| Formula | System | Theory | Remark | Infrared band strength per cell, summed over the two in-plane axes [km/mol] |
|---|---|---|---|---|
| α-cristobalite SiO2(101) with 4.9 single silanols per nm² | band of the bend of OH bonded to Si (mixed with the Si-O stretch of OH bonded to Si; motion of the slab's own bonds; 4 modes per cell) at the reacting site after the step O-H* + SiMe3Cl → O-SiMe2Cl* + CH4, 1.6 nm² cell | DFT (PBEsol) | not checked against measurements; the product may have lower forms; rough, from few k-points | 550 |